phonons alone in r²SCAN, at 300 K predicts that ZrNi3Zn9 (space group C2/m, No. 12) has a r2SCAN electron mean free path at 300 K, including any spin-orbit correction of 6.5 nm and a ρph(300 K) from r2SCAN with any SOC correction of 28.28 uOhm cm.

the Boltzmann equation for a metal (on r²SCAN's electron-phonon coupling, with PBEsol's spin-orbit correction) predicts that ScRe2 (space group Fd-3m) has a r2SCAN electron mean free path at 300 K, including any spin-orbit correction of 7.7 nm, a ρph(300 K) from r2SCAN with any SOC correction of 16.28 uOhm cm, a 300 K resistivity of 8-nm-wide square nanowires from r2SCAN, corrected for spin-orbit interaction where applicable of 30.6 uOhm cm, a Drude momentum relaxation time of electrons at 300 K in r2SCAN, with any spin-orbit coupling correction included of 11.1 fs, a ratio of the largest to the smallest principal resistivity of 1.00 and a phonon-limited resistivity along the most conductive direction at 300 K of 16.28 uOhm cm.

phonons alone in r²SCAN, at 300 K gives Fe2P-type palladium silicide a r2SCAN electron mean free path at 300 K, including any spin-orbit correction of 9.1 nm and a ρph(300 K) of 21.90 uOhm cm. As measured, Pd2Si (P-62m) has a resistivity of 30 μΩ cm (single crystal, high-purity bulk).

phonons alone in r²SCAN, at 300 K gives Ca2InN (space group Cmcm, No. 63) a r2SCAN electron mean free path at 300 K, including any spin-orbit correction of 3.8 nm and a ρph(300 K) of 103.06 uOhm cm.

phonons alone in r²SCAN, at 300 K gives Er2Cu2In (space group P4/mbm) a r2SCAN electron mean free path at 300 K, including any spin-orbit correction of 3.6 nm and a ρph(300 K) of 41.67 uOhm cm.

the Boltzmann equation for a metal (on r²SCAN's electron-phonon coupling, with PBEsol's spin-orbit correction) gives LaPtCuSn2 (space group P2_1/m, No. 11) a r2SCAN electron mean free path at 300 K, including any spin-orbit correction of 7.4 nm, a ρph(300 K) from r2SCAN with any SOC correction of 23.52 uOhm cm, a 300 K resistivity of 8-nm-wide square nanowires from r2SCAN, corrected for spin-orbit interaction where applicable of 33.9 uOhm cm, a Drude momentum relaxation time of electrons at 300 K in r2SCAN, with any spin-orbit coupling correction included of 9.6 fs, a ratio of the largest to the smallest principal resistivity of 2.09 and a phonon-limited resistivity along the most conductive direction at 300 K of 19.05 uOhm cm.

the Boltzmann equation for a metal (on r²SCAN's electron-phonon coupling, with PBEsol's spin-orbit correction) predicts that MgHf3N4 (space group Pm-3m) has a r2SCAN electron mean free path at 300 K, including any spin-orbit correction of 7.9 nm, a ρph(300 K) from r2SCAN with any SOC correction of 16.50 uOhm cm, a 300 K resistivity of 8-nm-wide square nanowires from r2SCAN, corrected for spin-orbit interaction where applicable of 25.0 uOhm cm, a Drude momentum relaxation time of electrons at 300 K in r2SCAN, with any spin-orbit coupling correction included of 6.6 fs, a resistivity along the most resistive direction divided by that along the least resistive (r²SCAN, any spin-orbit correction included) of 1.00 and an electrical resistivity due to phonon scattering at 300 K in the direction of highest conductivity (r²SCAN plus any spin-orbit coupling correction) of 16.50 uOhm cm.

the Boltzmann equation for a metal (on r²SCAN's electron-phonon coupling, with PBEsol's spin-orbit correction) predicts that Sc4GeTe3 (space group I4/mmm, No. 139) has a r2SCAN electron mean free path at 300 K, including any spin-orbit correction of 6.3 nm, a ρph(300 K) from r2SCAN with any SOC correction of 32.51 uOhm cm, a 300 K resistivity of 8-nm-wide square nanowires from r2SCAN, corrected for spin-orbit interaction where applicable of 38.5 uOhm cm, a Drude momentum relaxation time of electrons at 300 K in r2SCAN, with any spin-orbit coupling correction included of 11.8 fs, a ratio of the largest to the smallest principal resistivity of 2.10 and a phonon-limited resistivity along the most conductive direction at 300 K of 26.82 uOhm cm.

phonons alone in r²SCAN, at 300 K gives Ba2N (dibarium nitride) (space group R-3m, No. 166) a r2SCAN electron mean free path at 300 K, including any spin-orbit correction of 7.8 nm and a ρph(300 K) from r2SCAN with any SOC correction of 66.08 uOhm cm.

the Boltzmann equation for a metal (on r²SCAN's electron-phonon coupling, with PBEsol's spin-orbit correction) gives Sc3Te2Se2 (space group C2/m) a r2SCAN electron mean free path at 300 K, including any spin-orbit correction of 5.9 nm, a ρph(300 K) from r2SCAN with any SOC correction of 50.67 uOhm cm, a 300 K resistivity of 8-nm-wide square nanowires from r2SCAN, corrected for spin-orbit interaction where applicable of 75.9 uOhm cm, a Drude momentum relaxation time of electrons at 300 K in r2SCAN, with any spin-orbit coupling correction included of 12.4 fs, a ratio of the largest to the smallest principal resistivity of 1.27 and a phonon-limited resistivity along the most conductive direction at 300 K of 46.41 uOhm cm.

the Boltzmann equation for a metal (on r²SCAN's electron-phonon coupling, with PBEsol's spin-orbit correction) gives Sc3SnB (space group Pm-3m, No. 221) a r2SCAN electron mean free path at 300 K, including any spin-orbit correction of 11.2 nm, a ρph(300 K) of 59.38 uOhm cm, a 300 K resistivity of 8-nm-wide square nanowires from r2SCAN, corrected for spin-orbit interaction where applicable of 133.2 uOhm cm, a Drude momentum relaxation time of electrons at 300 K in r2SCAN, with any spin-orbit coupling correction included of 36.6 fs, a resistivity along the most resistive direction divided by that along the least resistive (r²SCAN, any spin-orbit correction included) of 1.00 and an electrical resistivity due to phonon scattering at 300 K in the direction of highest conductivity (r²SCAN plus any spin-orbit coupling correction) of 59.38 uOhm cm.

the Boltzmann equation for a metal (on r²SCAN's electron-phonon coupling, with PBEsol's spin-orbit correction) predicts that In4As3Te (space group I-42m, No. 121) has a r2SCAN electron mean free path at 300 K, including any spin-orbit correction of 7.4 nm, a ρph(300 K) from r2SCAN with any SOC correction of 41.94 uOhm cm, a 300 K resistivity of 8-nm-wide square nanowires from r2SCAN, corrected for spin-orbit interaction where applicable of 72.2 uOhm cm, a Drude momentum relaxation time of electrons at 300 K in r2SCAN, with any spin-orbit coupling correction included of 9.5 fs, a resistivity along the most resistive direction divided by that along the least resistive (r²SCAN, any spin-orbit correction included) of 1.27 and an electrical resistivity due to phonon scattering at 300 K in the direction of highest conductivity (r²SCAN plus any spin-orbit coupling correction) of 38.99 uOhm cm.

the Boltzmann equation for a metal (on r²SCAN's electron-phonon coupling, with PBEsol's spin-orbit correction) predicts that RaTa7O9 (space group P4/mmm, No. 123) has a r2SCAN electron mean free path at 300 K, including any spin-orbit correction of 8.8 nm, a ρph(300 K) of 39.71 uOhm cm, a 300 K resistivity of 8-nm-wide square nanowires from r2SCAN, corrected for spin-orbit interaction where applicable of 52.1 uOhm cm, a Drude momentum relaxation time of electrons at 300 K in r2SCAN, with any spin-orbit coupling correction included of 15.9 fs, a resistivity along the most resistive direction divided by that along the least resistive (r²SCAN, any spin-orbit correction included) of 11.92 and an electrical resistivity due to phonon scattering at 300 K in the direction of highest conductivity (r²SCAN plus any spin-orbit coupling correction) of 27.58 uOhm cm.

phonons alone in r²SCAN, at 300 K predicts that C54 titanium digermanide has a r2SCAN electron mean free path at 300 K, including any spin-orbit correction of 11.0 nm and a ρph(300 K) from r2SCAN with any SOC correction of 14.09 uOhm cm.

phonons alone in r²SCAN, at 300 K gives ScTi2N3 (space group Immm, No. 71) a r2SCAN electron mean free path at 300 K, including any spin-orbit correction of 4.9 nm and a ρph(300 K) of 19.13 uOhm cm.

phonons alone in r²SCAN, at 300 K predicts that VCoB3 (space group Cmcm, No. 63) has a r2SCAN electron mean free path at 300 K, including any spin-orbit correction of 10.4 nm and a ρph(300 K) of 15.66 uOhm cm.